Computed values

| formula | symmetry | case | functional | remark | mean phonon-defect scattering rate from the force-constant change alone (2 THz) [ns⁻¹] | mean phonon-defect scattering rate from the force-constant change alone (3 THz) [ns⁻¹] | mean phonon-defect scattering rate from the force-constant change alone (4 THz) [ns⁻¹] | mean phonon-defect scattering rate from the force-constant change alone (6 THz) [ns⁻¹] | mean phonon-defect scattering rate from the force-constant change alone (8 THz) [ns⁻¹] | mean phonon-defect scattering rate from the force-constant change alone (12 THz) [ns⁻¹] |
|---|---|---|---|---|---|---|---|---|---|---|
| 3C-SiC | F-43m | Ni on C's site, neutral, 1e20 defects/cm³ | r²SCAN + T-matrix and Boltzmann transport | this method missed its lab check | 6.2 | 170 | 230 | 240 | 200 | 130 |